## amorphous indium gallium zinc oxide with an atomic ratio of In:Ga:Zn = 2:2:1, O atom (neighbours Ga at 1.85 Å (which has 4 O), Ga at 1.96 Å (5 O), In at 2.09 Å (6 O)), no defects, quench #6, broadening = 1 eV, energy calibrated to expt. ZnO peak
LAK with a full core hole on r²SCAN geometries results
remark: such values missed their lab check; a learned potential made the glass
photon energy at which the O K-edge absorption cross section first reaches 0.25 Mb: 532.39 eV
O K-edge XAS centroid (528–548 eV): 538.81 eV
1st peak energy in O K-XANES (of 4 peaks): 534.0 eV
O K-edge photoabsorption peak location (no. 2 of 4): 538.6 eV
energy position of peak 3 of 4 in the O K-edge absorption spectrum: 540.7 eV
photon energy of the 4th of 4 absorption maxima at the oxygen K edge: 544.3 eV

## MgZn₃Se₄ [P4̄3m, no. 215], point defect Ga_Mg, ordered phase of the alloy
DD-RSH-CAM results
minimum Ga–Se interatomic distance in charge state -1: 2.60 Å
magnitude of the Ga displacement from its lattice site for defect charge -1: 1.59 Å

## CpH adsorbed on Al/Cu-terminated θ-CuAl2(101)
detailed balance with unit sticking on rev-vdW-DF2 results
remark: this method missed its lab check on binding energies
log10 k_des (s⁻¹) at 200 °C: 11.2
log10 k_des (s⁻¹) at 300 °C: 12.3
log10 k_des (s⁻¹) at 400 °C: 13.1

## monoclinic zirconium(IV) oxide, Ge_Zr–Mg_Zr complex, charge -1, spin 1/2, about C1 symmetry, nucleus: Zr with 7 O at 2.09 to 2.21 Å, 3.12 Å from the atom with the most spin
HSE results
remark: this charge is never the stable one
quadrupole interaction constant eQV_zz/h for zirconium-91: -22.7 MHz
quadrupolar asymmetry parameter ηQ: 0.86
Voronoi spin population of the atom: -0.005 electrons
s-projected spin magnetization within the atom's PAW sphere: -0.001 electrons
integrated d spin density inside the atomic PAW sphere: -0.004 electrons

## thermal ALD of ZrSi2 on Si-terminated ZrSi2(021) (axes c < a < b) from ZrCpCl3, then SiH3CH3, doses: 10 Pa for 2 s then 100 Pa for 10 s, with 5 s purges
a mean-field microkinetic model on RPBE//rev-vdW-DF2 (worse than guessing on published processes) results
remark: this model missed its lab check; the model has no sink for the precursor's carbon, so any that stays limits growth; no growth of ZrSi2; that may be false, as this functional puts deposition too far uphill
net number of Si atoms deposited per unit area per cycle at 100 °C: 0.00 atoms/nm²
net number of Zr atoms deposited per unit area per cycle at 100 °C: 0.00 atoms/nm²
net number of Si atoms deposited per unit area per cycle at 200 °C: 0.00 atoms/nm²
net number of Zr atoms deposited per unit area per cycle at 200 °C: 0.00 atoms/nm²

## low quartz (silicon(IV) oxide), F_O–Vac_O complex, net spin moment: 0 μB for charge +3, 1 μB for charge +2, metastable defect configuration for charge +2
HISS results
remark: one charge is never the lowest (negative U); the pair isn't bound at some charges; an unsure charge correction; such values missed their lab check
vertical optical ionization energy, electron to the conduction band, initial charge state +2: 7.42 eV
classical (Franck-Condon) emission energy for radiative hole capture at charge +2: 1.56 eV

## Si₀.₅Ge₀.₅(100)-(2×1):F (one F per dimer atom), etch step (*Si)SiF3 + *Ge-F → *Si-*Ge + SiF4(g), where the two that stay were already bonded before the step (SiF4 leaving, with a neighbour's F; once the site has reacted with 2 F2), at the Si initially coordinated to three F (1.56, 1.58, 1.60 Å) and one Si (2.33 Å), cleavage of its 2.33 Å bond, 1.22 nm² surface cell
rev-vdW-DF2//r²SCAN+rVV10 results
remark: r2SCAN+rVV10 missed its lab check on desorption; includes a rearrangement after desorption; may include the relief of strain in an etched pit; one random arrangement of the alloy
desorption energy of the gas-phase product: -0.28 eV

## h-boron nitride, N_B–Vac_B complex, at the experimental lattice constants, +2 charge state, C_2v symmetry
GGA-PBEsol results
remark: the defect's name may not fit its relaxed structure
mean N-N distance to 2 neighbours, one of the two N in the defect: 1.340 Å
bond length N–N, 2nd shortest at the defect: 1.334 Å

## product complex of the gas-phase protolysis Rh(MeCp)(chd) + CH3CH2OH → Rh(CH3CH2O)(chd) + MeCpH, singlet; MeCpH: 1-methylcyclopentadiene, chd: 1,3-cyclohexadiene
ωB97X-D3(BJ) results
ΔS with respect to the free reactants at 298 K and 1 bar: -173.3 J/(mol K)
sum of Hirshfeld atomic charges Σq over the fragment from reactant 1: 0.29 e

## cleavage of the Hf–O bond by aqueous OH⁻ in the HfF₃-OHf(OH)₃ cluster model of HfO₂, 3 additional explicit water molecules, 1 M etchant, hydrolysis
LC-ωPBE-D3(BJ)/SMD//B3LYP-D4 results
remark: this method missed its lab check; the change with temperature is unreliable; the metal has fewer neighbors than in many solids, so may react far more easily than its film; the metal may hold too few waters; ωB97M-V's barriers on metals are below measured ones; forms with a further bridge, which can be much lower, were left out
log10 of the reaction rate per bond in 1/s from the Eyring equation at 80 °C with 1 M etchant: 2.6

## 2H-MoTe₂ (space group P63/mmc) with I replacing 1% of the Te atoms (2.6×10²⁰ cm⁻³), bulk layered material, ordered neutral dopants, lattice constants fixed at pristine r2SCAN+rVV10 values, SOC neglected
LAK on r²SCAN+rVV10 geometries results
remark: not checked against measurements
Ω_cell × rms electron–dopant matrix element Mkk′ for k and k′ 0.71 Å⁻¹ apart at 0.00 eV from the band edge: 28 eV Å³

## hafnium zirconate [Pc, no. 7], Ga_Hf–Y_Zr complex, polar orthorhombic phase, alternating Hf/Zr (001) layers, charge state 0
r²SCAN results
remark: such values missed their lab check
defect-induced change in the 1s binding energy of one oxygen atom 4.0 Å from the center of the defect (initial-state model, relative to the perfect crystal): -0.17 eV

## H₂(ads) → 2 H(ads) on the Rh(211) surface with a preadsorbed hfac coverage of 2.2 nm⁻², 1.78 nm² cell, hfac: hexafluoroacetylacetonate
rev-vdW-DF2 results
remark: this method missed its lab check on clean surfaces' barriers; the layer rearranges into a lower form than its reference; the search may have missed a lower arrangement of the layer
reverse activation energy relative to the separately adsorbed products: 0.59 eV

## amorphous In-Ga oxide (In:Ga = 2:1), In atom (bonded to 5 O; to 6 O without the defect; 2.39 Å from the defect) at an O vacancy (charge 0; the missing O was bonded to 2 In and 1 Ga; nearest metals Ga at 1.5 Å, In at 1.9 Å, In at 2.4 Å, In at 3.2 Å and Ga at 3.3 Å)
HSE06 on r²SCAN geometries results
remark: such values missed their lab check, which had only other elements; a learned potential made the glass
¹¹⁵In quadrupolar coupling constant C_Q: 167 MHz

## Rh_Si in tetragonal MoSi₂(110) (Mo/Si termination, site depth 2.3 Å)
rev-vdW-DF2 results
remark: this method missed its lab check on pure metals
E_f(Rh_Si) with respect to solid Rh and Si: 1.98 eV
energy of segregation from the corresponding site 4.5 Å deep to this site (negative if favorable): -0.47 eV

## SrF₂(111) facet, reaction Sr(TMEDA)* + 2 F* → Sr vacancy + SrF2(TMEDA)(g) (TMEDA = tetramethylethylenediamine) at a top Sr atom (originally bonded to 7 F), surface unit cell of 1.29 nm²
HSE06-D3(BJ)//r²SCAN+rVV10 results
remark: not checked against measurements
etch product desorption energy: 6.27 eV

## amorphous Al₂O₃ on (2̄01) β-Ga₂O₃, Al atom (bonded to 4 O at 1.78 to 1.86 Å; 1.7 Å from the defect's centre; 3.0 Å into the amorphous Al2O3 from the interface) at an O vacancy (charge +2; 1.9 Å into the amorphous Al2O3 from the interface) in a stack
HSE06 ΔSCF results
remark: atoms' shifts narrowly missed their lab check; one small model of the interface; the glass has partly ordered; the frozen core made Al's shifts 12% off in test molecules
EB − ⟨EB⟩ for Al 2p (average taken inside the amorphous Al₂O₃ without the defect): 1.16 eV

## amorphous indium gallium zinc oxide with an atomic ratio of In:Ga:Zn = 3:2:1, O atom (of a hydroxyl; neighbours Zn at 2.14 Å (which has 5 O), In at 2.18 Å (5 O), In at 2.36 Å (6 O), In at 2.50 Å (6 O); H at 0.978 Å; 0.98 Å from the defect) at interstitial H (charge +1; as a hydroxyl; nearest metals In at 2.3 Å, In at 2.5 Å, In at 2.6 Å, Zn at 2.7 Å and In at 2.8 Å)
r²SCAN ΔSCF results
remark: a learned potential made the glass; without the cell's charged background, about 0.2 eV higher per unit of positive charge
ΔBE(O 1s) relative to the O mean in the defect-free film: 1.21 eV

## amorphous indium gallium zinc oxide with an atomic ratio of In:Ga:Zn = 1:1:4, Zn atom (bonded to 5 O; 3.67 Å from the defect) at an O vacancy (charge 0; the missing O was bonded to 1 Ga and 2 Zn; nearest metals Ga at 1.5 Å, Zn at 1.7 Å, Zn at 2.2 Å, Zn at 3.1 Å and Zn at 3.2 Å)
r²SCAN results
remark: such values missed their lab check; a learned potential made the glass
C_Q (e²qQ/h) of ⁶⁷Zn: -21.1 MHz
ηQ: 0.67

## molybdenum mononitride [Pnma, no. 62], vacancy-mediated migration of vanadium, Mo-site substitution plus Mo vacancy, b < c < a cell convention
optB86b-vdW on r²SCAN geometries results
remark: not checked against measurements; the perfect host can distort, which makes this less sure; activation energies built on it missed their lab check
diffusion barrier along [010]: 2.50 eV
in-plane (100) migration barrier, upper bound: 2.65 eV
upper bound on the 3D migration barrier: 3.09 eV
highest transition-state energy among the impurity hops, referenced to the ground-state impurity–vacancy complex: 2.36 eV

## amorphous oxide of Ga and Zn in the atomic ratio 1:1, Ga atom (bonded to 4 O at 1.81 to 1.99 Å), defect-free, melt-quenched sample 4
r²SCAN with semicore states results
remark: such values missed their lab check; a learned potential made the glass
⁷¹Ga quadrupolar coupling constant C_Q: 31.7 MHz

## La₃Rh₄Ge₄ [Immm, no. 71], crystal structure from r²SCAN, cell edges a, b, c in order of increasing length
r²SCAN + SOC results
ballistic-limit conductance per cross-sectional area, current crossing the (111) plane: 0.362 ×10¹⁵ S/m²

## pristine Pt(111), O atom (in C4O4W; bonded to C; one of 4 alike) of the adsorbed product of the step W(CO)5* → W(CO)4* + CO* (earlier: W(CO)6 dissociates at its bond to CO), 0.94 nm⁻² coverage
r²SCAN ΔSCF on r²SCAN+rVV10 geometries results
remark: its lab check passed, but had no case like this; the program warned about the relaxation's electronic state; the product may have lower forms
O 1s core-level binding energy relative to EF (calibrated against one experimental peak): 531.61 eV

## sapphire (aluminum(III) oxide), Y_Al–Zn_Al complex, charge 0, spin 1/2, about C1 symmetry, nucleus: O with 4 Al at 1.86 to 2.00 Å, 2.48 Å from the atom with the most spin
DD-PBE0 on HSE06 geometries results
a_iso(¹⁷O): -13.7 MHz
axial component of the ¹⁷O hyperfine tensor, (A∥ − A_iso)/2: -12.9 MHz
Voronoi spin population of the atom: 0.070 electrons

## transition state of the gas-phase ligand exchange NiH(tmeda)Cl + BH3 → NiH2(tmeda) + BH2Cl, triplet path, step 1 of 2; tmeda: tetramethylethylenediamine
ωB97X-D3(BJ) results
Ni–Cl distance (bond broken in the reaction): 2.25 Å
Ni-Cl MBO (bond broken on reaction): 0.74
B–H distance (bond broken in the reaction): 1.19 Å
B-H MBO (bond broken on reaction): 0.96
r(Ni–H) for the bond made in the reaction: 2.56 Å
Mayer bond order of the new Ni–H bond made by the reaction: 0.00

## zincblende indium monophosphide [F4̄3m, no. 216], point defect Ga_In, uncharged
PBEsol (partly with r²SCAN force constants) + T-matrix results
remark: not checked against measurements
lowest-lying phonon scattering resonance frequency, phase-shift derived, sharp or broad: 2.8 THz

## gas-phase dissociation NEtMe2⁺ → NMe2⁺ (rearranged) + C2H5, parent molecule: ethyldimethylamine
ωB97M-V//ωB97X-D3(BJ) results
remark: not checked against measurements
energy of dissociation at 0 K: 1.41 eV

## Al vacancy near the interface of a Si₃N₄ layer on the polar faces of Al₀.₂₅Ga₀.₇₅N, IF 1, metal-face (0001) Al₀.₂₅Ga₀.₇₅N against Si₃N₄, depth 5.8 Å in Al₀.₂₅Ga₀.₇₅N, NN: 4 N
TASK results
remark: one site in one model; the same calculation in HSE06 missed its lab check
effective U for charge state -1: 0.41 eV
effective U for charge state -2: 0.44 eV

## amorphous indium gallium zinc oxide with an atomic ratio of In:Ga:Zn = 1:4:1, O atom (bonded to 1 In and 2 Ga; 2.32 Å from the defect) at interstitial H (charge +1; as a hydroxyl; nearest metals Ga at 2.3 Å, Ga at 2.6 Å, In at 2.7 Å, Zn at 3.0 Å and Ga at 3.2 Å)
HSE06 on r²SCAN geometries results
remark: such values missed their lab check; a learned potential made the glass; the sign means little, as η is near 1
C_Q(¹⁷O): -4.99 MHz

## the reaction CH2CNH* → CH2CN* + H* on Co/Si-terminated CoSi2(110)
r²SCAN+rVV10//rev-vdW-DF2 results
remark: not checked against measurements
energy of reaction with all species adsorbed separately: 0.58 eV

## Zn atom dissolved interstitially in amorphous La₂Si₂O₇, charge state +2, ground-state site in each structural model, averaged over models
r²SCAN results
remark: this method missed its lab check; a learned potential made the glass
nearest-neighbour distance from Zn: 1.92 Å

## hydroxylated (1̄11) face of monoclinic-phase HfO₂ with singly coordinated OH at 2.3 nm⁻² and bridging OH at 2.3 nm⁻², band of the antisymmetric Hf-O stretch of O bonded to three Hf and Mo (mixed with the Hf-O stretch of OH bonded to two Hf; the higher in wavenumber of 2 such; one mode per cell) at the reacting site after the step O-H* + MoF6 → O-MoF5* + HF, 1.3 nm² supercell
rev-vdW-DF2 results
remark: such values missed their lab check in r2SCAN+rVV10; other bonds also changed, which the equation doesn't show; the product may have lower forms; less sure, as it couples to atoms that were held
harm. freq.: 590 cm-1